Calculated properties

TiPtSe$_{4}$, two-dimensional crystal, in the unit cell of SnPtSe$_{4}$ by DFT (PBE) => conduction band minimum below the vacuum level 5.41 eV